- CePu₂H₈ [Immm, #71]: DFT (r2SCAN) Ce 5d projected DOS at the Fermi level (states/eV per Ce atom) 0.12, Ce 4f projected DOS at the Fermi level (states/eV per Ce atom) 0.12, Pu 6d projected DOS at the Fermi level (states/eV per Pu atom) 0.12, Pu 5f projected DOS at the Fermi level (states/eV per Pu atom) 1.18, H 1s projected DOS at the Fermi level (states/eV per H atom) 0.007
- RuVSe₄ [P1, #1]: r2SCAN+rVV10 Ru 4d projected DOS at the Fermi level (states/eV per Ru atom) 0.091, V 3d projected DOS at the Fermi level (states/eV per V atom) 0.37, Se 4p projected DOS at the Fermi level (states/eV per Se atom) 0.11
- Sr2RhN [P4/mmm]: r2SCAN+rVV10 Sr 4d projected DOS at the Fermi level (states/eV per Sr atom) 0.48, Rh 4d projected DOS at the Fermi level (states/eV per Rh atom) 0.39, N 2p projected DOS at the Fermi level (states/eV per N atom) 0.20
- UCu₂Si₂ [I4/mmm, #139]: DFT (r2SCAN) U 6d projected DOS at the Fermi level (states/eV per U atom) 0.35, U 5f projected DOS at the Fermi level (states/eV per U atom) 1.36, Cu 3d projected DOS at the Fermi level (states/eV per Cu atom) 0.062, Si 3p projected DOS at the Fermi level (states/eV per Si atom) 0.14
- Sr3CaZn2 [P4mm]: DFT (r2SCAN) Sr 4d projected DOS at the Fermi level (states/eV per Sr atom) 0.57, Ca 3d projected DOS at the Fermi level (states/eV per Ca atom) 0.50, Zn 3d projected DOS at the Fermi level (states/eV per Zn atom) 0.005
- Ca4C3S [R3m]: r2SCAN+rVV10 Ca 3d projected DOS at the Fermi level (states/eV per Ca atom) 0.079, C 2p projected DOS at the Fermi level (states/eV per C atom) 0.009, S 3p projected DOS at the Fermi level (states/eV per S atom) 0.002
- Y₅ScAl₃ [P6̄2m, #189]: DFT (r2SCAN) Y 4d projected DOS at the Fermi level (states/eV per Y atom) 0.74, Sc 3d projected DOS at the Fermi level (states/eV per Sc atom) 0.84, Al 3p projected DOS at the Fermi level (states/eV per Al atom) 0.20
- BaSr₅ [C2/m, #12]: DFT (r2SCAN) Ba 5d projected DOS at the Fermi level (states/eV per Ba atom) 0.40, Sr 4d projected DOS at the Fermi level (states/eV per Sr atom) 0.24
- CrSb2 [P-1]: DFT (r2SCAN) Cr 3d projected DOS at the Fermi level (states/eV per Cr atom) 0.21, Sb 5s projected DOS at the Fermi level (states/eV per Sb atom) 0.016, Sb 5p projected DOS at the Fermi level (states/eV per Sb atom) 0.12
- V4MnIr5 [P4/mmm]: DFT (r2SCAN) V 3d projected DOS at the Fermi level (states/eV per V atom) 1.10, Mn 3d projected DOS at the Fermi level (states/eV per Mn atom) 0.31, Ir 5d projected DOS at the Fermi level (states/eV per Ir atom) 0.40
- LuNpON [Pmma, #51]: DFT (r2SCAN) Lu 5d projected DOS at the Fermi level (states/eV per Lu atom) 0.11, Lu 4f projected DOS at the Fermi level (states/eV per Lu atom) 0.002, Np 6d projected DOS at the Fermi level (states/eV per Np atom) 0.24, Np 5f projected DOS at the Fermi level (states/eV per Np atom) 0.25, O 2p projected DOS at the Fermi level (states/eV per O atom) 0.034, N 2p projected DOS at the Fermi level (states/eV per N atom) 0.029
- Sr₈CuIn₂ [C2/m, #12]: DFT (r2SCAN) Sr 4d projected DOS at the Fermi level (states/eV per Sr atom) 0.49, Cu 3d projected DOS at the Fermi level (states/eV per Cu atom) 0.026, In 5s projected DOS at the Fermi level (states/eV per In atom) 0.011, In 5p projected DOS at the Fermi level (states/eV per In atom) 0.62
- Ba₆IrO₂ [C2/m, #12]: r2SCAN+rVV10 Ba 5d projected DOS at the Fermi level (states/eV per Ba atom) 0.46, Ir 5d projected DOS at the Fermi level (states/eV per Ir atom) 0.079, O 2p projected DOS at the Fermi level (states/eV per O atom) 0.034
- Sc₄CN [C2/m, #12]: DFT (r2SCAN) Sc 3d projected DOS at the Fermi level (states/eV per Sc atom) 0.65, C 2p projected DOS at the Fermi level (states/eV per C atom) 0.036, N 2p projected DOS at the Fermi level (states/eV per N atom) 0.018
- V3PtC [R-3m]: DFT (r2SCAN) V 3d projected DOS at the Fermi level (states/eV per V atom) 0.47, Pt 5d projected DOS at the Fermi level (states/eV per Pt atom) 0.17, C 2p projected DOS at the Fermi level (states/eV per C atom) 0.031
- Ti4VZn5 [Pmmm]: DFT (r2SCAN) Ti 3d projected DOS at the Fermi level (states/eV per Ti atom) 0.85, V 3d projected DOS at the Fermi level (states/eV per V atom) 0.69, Zn 3d projected DOS at the Fermi level (states/eV per Zn atom) 0.015
- Ti₃VMn₂ [P4/mmm, #123]: DFT (r2SCAN) Ti 3d projected DOS at the Fermi level (states/eV per Ti atom) 0.85, V 3d projected DOS at the Fermi level (states/eV per V atom) 0.68, Mn 3d projected DOS at the Fermi level (states/eV per Mn atom) 0.99
- Sr2Al [C2/m]: DFT (r2SCAN) Sr 4d projected DOS at the Fermi level (states/eV per Sr atom) 0.46, Al 3p projected DOS at the Fermi level (states/eV per Al atom) 0.37
- Y2TiMnSi2 [P-4m2]: DFT (r2SCAN) Y 4d projected DOS at the Fermi level (states/eV per Y atom) 0.39, Ti 3d projected DOS at the Fermi level (states/eV per Ti atom) 0.87, Mn 3d projected DOS at the Fermi level (states/eV per Mn atom) 0.62, Si 3p projected DOS at the Fermi level (states/eV per Si atom) 0.10
- Sr₅Zn₃ [P4/mmm, #123]: DFT (r2SCAN) Sr 4d projected DOS at the Fermi level (states/eV per Sr atom) 0.67, Zn 3d projected DOS at the Fermi level (states/eV per Zn atom) 0.005
- Y₂Co₇ [R3̄m, #166]: DFT (r2SCAN) Y 4d projected DOS at the Fermi level (states/eV per Y atom) 0.42, Co 3d projected DOS at the Fermi level (states/eV per Co atom) 0.68
- Ti₂CoAl [I4/mmm, #139]: DFT (r2SCAN) Ti 3d projected DOS at the Fermi level (states/eV per Ti atom) 0.84, Co 3d projected DOS at the Fermi level (states/eV per Co atom) 0.38, Al 3p projected DOS at the Fermi level (states/eV per Al atom) 0.23
- La₄S₃ [R3̄m, #166]: r2SCAN+rVV10 La 5d projected DOS at the Fermi level (states/eV per La atom) 0.59, La 4f projected DOS at the Fermi level (states/eV per La atom) 0.11, S 3p projected DOS at the Fermi level (states/eV per S atom) 0.044
- YbTaRu₂ [P4/mmm, #123]: DFT (r2SCAN) Yb 5d projected DOS at the Fermi level (states/eV per Yb atom) 0.22, Yb 4f projected DOS at the Fermi level (states/eV per Yb atom) 3.25, Ta 5d projected DOS at the Fermi level (states/eV per Ta atom) 0.16, Ru 4d projected DOS at the Fermi level (states/eV per Ru atom) 0.26
- BaLa2Pt [R3m]: DFT (r2SCAN) Ba 5d projected DOS at the Fermi level (states/eV per Ba atom) 0.93, La 5d projected DOS at the Fermi level (states/eV per La atom) 0.84, La 4f projected DOS at the Fermi level (states/eV per La atom) 0.075, Pt 5d projected DOS at the Fermi level (states/eV per Pt atom) 0.049
- La₅V₃O₇S₆ [Pmmn, #59]: DFT (r2SCAN) La 5d projected DOS at the Fermi level (states/eV per La atom) 0.042, La 4f projected DOS at the Fermi level (states/eV per La atom) 0.026, V 3d projected DOS at the Fermi level (states/eV per V atom) 1.60, O 2p projected DOS at the Fermi level (states/eV per O atom) 0.14, S 3p projected DOS at the Fermi level (states/eV per S atom) 0.043
- Ti₃Te₄ [C2/m, #12]: DFT (r2SCAN) Ti 3d projected DOS at the Fermi level (states/eV per Ti atom) 1.31, Te 5s projected DOS at the Fermi level (states/eV per Te atom) 0.004, Te 5p projected DOS at the Fermi level (states/eV per Te atom) 0.083
- Tl₃Cr₂UTe₆ [C2/m, #12]: r2SCAN+rVV10 Tl 6s projected DOS at the Fermi level (states/eV per Tl atom) 0.019, Tl 6p projected DOS at the Fermi level (states/eV per Tl atom) 0.14, Cr 3d projected DOS at the Fermi level (states/eV per Cr atom) 0.37, U 6d projected DOS at the Fermi level (states/eV per U atom) 0.061, U 5f projected DOS at the Fermi level (states/eV per U atom) 0.83, Te 5s projected DOS at the Fermi level (states/eV per Te atom) 0.022
- FeRuAl₂ [I4/mmm, #139]: DFT (r2SCAN) Fe 3d projected DOS at the Fermi level (states/eV per Fe atom) 1.48, Ru 4d projected DOS at the Fermi level (states/eV per Ru atom) 0.78, Al 3p projected DOS at the Fermi level (states/eV per Al atom) 0.12
- Rb₃CaCe₃S₈ [R3̄m, #166]: r2SCAN+rVV10 Ca 3d projected DOS at the Fermi level (states/eV per Ca atom) 0.007, Ce 5d projected DOS at the Fermi level (states/eV per Ce atom) 0.007, Ce 4f projected DOS at the Fermi level (states/eV per Ce atom) 4.63, S 3p projected DOS at the Fermi level (states/eV per S atom) 0.004
- CoNi₂Pd₃ [Pmmn, #59]: DFT (r2SCAN) Co 3d projected DOS at the Fermi level (states/eV per Co atom) 0.84, Ni 3d projected DOS at the Fermi level (states/eV per Ni atom) 0.68, Pd 4d projected DOS at the Fermi level (states/eV per Pd atom) 0.41
- NiRh4Al3 [P4/mmm]: DFT (r2SCAN) Ni 3d projected DOS at the Fermi level (states/eV per Ni atom) 0.46, Rh 4d projected DOS at the Fermi level (states/eV per Rh atom) 0.26, Al 3p projected DOS at the Fermi level (states/eV per Al atom) 0.075